r2SCAN+rVV10 gives a freestanding anatase-phase (I41/amd) TiO2 nanosheet with (100) faces and 8 cation layers (2×1 supercell, 4 NH3 adsorbed on each surface per 72 Å² cell) (remark: not checked against measurements; these methods wrongly put other TiO2 phases below rutile) an energy relative to bulk rutile (P42/mnm) and isolated NH3 at 0 K of 47.1 meV per cation and a ΔE_bulk of the parent crystal vs. rutile (P42/mnm) of -4.3 meV per cation.